Computed values

Formula & Space group & System & Theory & Remark & Result \\
\hline
Ti$_{3}$Zr$_{2}$Si$_{4}$ (010) & No. 14 & 10.2 Å film & DFT-PBEsol & - & work function 3.31 eV \\
Al$_{3}$Sc$_{4}$N$_{7}$ & No. 8 & - & DFT-r2SCAN & - & lattice constant a 10.12 Å; lattice constant b 3.056 Å; lattice constant c 9.200 Å \\
K$_{4}$Ag$_{2}$SbBi & No. 38 & neutral silver vacancy, 32-atom cell, from the pure elements & DFT-r2SCAN & doubtful & formation energy 0.93 eV \\
Ni$_{8}$PtFe$_{6}$Mn & No. 107 & cobalt atom occupying an iron lattice site (site 3 of 6), 8.33% Co & DFT-PBEsol & - & lattice constant a 3.531 Å; lattice constant c 28.47 Å; mean distance from the doped site to its 12 nearest neighbours 2.479 Å; change in volume per atom -0.303 % \\
Al$_{3}$Cu$_{2}$Ag$_{3}$ (11-20) & No. 156 & 5.7 Å film & DFT-r2SCAN & - & mean distance to the nearest neighbour 2.550 Å; distance between the film's outermost nuclei 4.336 Å; shortest distance between two atoms 2.379 Å \\
HgMg$_{2}$S$_{3}$ & No. 43 & cadmium atom occupying a mercury lattice site, 25% Cd & DFT-HSE06 & - & lattice constant a 8.113 Å; lattice constant b 24.34 Å; lattice constant c 11.50 Å; mean distance from the doped site to its 4 nearest neighbours 2.545 Å; change in volume per atom -0.124 % \\
SnNb$_{8}$ & No. 139 & - & MACE-MPA-0 (machine-learned potential) & - & bulk modulus 168 GPa \\
SnGe2SiTe4S4 & P2 & - & DFT-r2SCAN & - & hole mass (harmonic mean over directions) 0.914 m_e; energy of mixing from SnGe2SiTe8 and SnGe2SiS8 in the P-4 structure 24.27 meV/atom \\
scheelite-type UGeO$_{4}$ & - & - & DFT-HSE06 & - & net magnetic moment 0.33 μB per atom \\
AuPt$_{3}$ & No. 65 & gallium atom occupying a gold lattice site, 1 in 8 & DFT-PBEsol & - & substitution energy -1.96 eV \\
CoRuTaTi & No. 47 & tungsten atom occupying a tantalum lattice site, 1 in 8 & TM & - & density of states within about 0.4 eV of the Fermi level 0.597 states/eV per atom; spin polarisation near the Fermi level 37.84 %; net spin moment of the cell 13.83 μB; largest spin moment on one atom 1.460 μB \\
Cu$_{4}$Pt$_{5}$Pd & No. 10 & - & MS1 & doubtful: it includes the strain energy of another functional's geometry & formation energy -0.08 eV per atom \\
Li$_{3}$ClI$_{2}$ & No. 44 & neutral chlorine vacancy, 30-atom cell & r2SCAN+rVV10 & - & computed widest gap near the Fermi level 2.628 eV; computed gap between filled and empty levels 1.011 eV \\
Cu2ZrTe3 & C2/m & (001) surface, 21.4 Å film & DFT-r2SCAN & - & mean distance to the nearest neighbour 2.606 Å; distance between the film's outermost nuclei 19.98 Å; shortest distance between two atoms 2.545 Å \\
ScPS4 & P-1 & sheet, 1 layer & DFT (LDA) & - & electron affinity 4.75 eV \\
VW2Si6 & I4/mmm & Mn substituting for V, 1 in 4 & MACE-MPA-0 (machine-learned potential) & - & substitution energy 0.50 eV \\
Ga$_{4}$Mn$_{2}$Sc & No. 139 & - & SOGGA & doubtful: it includes the strain energy of another functional's geometry & formation energy -0.34 eV per atom \\
Mg2ZrIr3 & Cmmm & - & DFT-PBEsol & - & elastic Debye temperature 342.9 K \\
InCa$_{3}$N$_{3}$ & No. 176 & neutral interstitial hydrogen atom, 28-atom cell & DSH & doubtful & largest spin moment on one atom 0.033 μB \\
GaHf$_{2}$N (11-20) & No. 166 & 7.9 Å film & DFT-r2SCAN & - & density of states within about 0.2 eV of the Fermi level 0.473 states/eV per atom \\
Sn$_{2}$Cu$_{4}$Sr (101) & No. 140 & 11.2 Å film & DFT-HSE06 & - & work function 3.87 eV \\
Cs2BiCl5 & I4mm & - & DFT-r2SCAN & - & lattice constant a 7.958 Å; lattice constant c 9.339 Å \\
Ga$_{4}$PAs$_{3}$ & No. 8 & neutral arsenic on the phosphorus site (site 1 of 2), 32-atom cell, from the pure elements & DFT-PBEsol & - & formation energy 0.16 eV \\
AlB2-type vanadium diboride & - & ruthenium atom occupying a vanadium lattice site, 1 in 8 & DFT-PBEsol & - & substitution energy 3.02 eV \\
Fe2CoGe & F-43m & - & DFT (LDA) & - & density of states within about 0.4 eV of the Fermi level 0.821 states/eV per atom; spin polarisation near the Fermi level -17.43 %; largest spin moment on one atom 2.576 μB \\
WTaS$_{2}$Se$_{2}$ & No. 156 & neutral sulfur on the selenium site (next to 3 W), 24-atom cell, from the pure elements & DFT (LDA) & - & formation energy -0.81 eV \\
SrCd2Ge2 & I4/mmm & (100) surface, 8.9 Å film & DFT (LDA) & - & work function 3.69 eV \\
Zn$_{2}$CoTi$_{3}$ & No. 123 & - & DFT-PBEsol & - & density of states within about 0.2 eV of the Fermi level 0.766 states/eV per atom; shear modulus (Hill average) 35.71 GPa; Young's modulus (Hill average) 98.98 GPa; elastic constant C11 188.4 GPa; elastic constant C12 124.1 GPa; elastic constant C13 129.3 GPa \\
Cd$_{3}$MgS$_{2}$Te$_{2}$ & No. 8 & - & TM & - & mean electron effective mass 0.14 electron masses \\
GaIn$_{2}$Mg$_{6}$ & No. 71 & - & DFT-r2SCAN & - & mean distance from In to its 12 nearest neighbours 3.137 Å \\
Sr$_{3}$NBi & No. 221 & sulfur atom occupying a nitrogen lattice site, 1 in 7 & DFT-PBEsol & - & substitution energy -1.76 eV \\
CoFeNb$_{10}$ & No. 139 & - & MS0 & - & density of states within about 0.4 eV of the Fermi level 1.031 states/eV per atom; spin polarisation near the Fermi level 10.51 %; largest spin moment on one atom 1.579 μB \\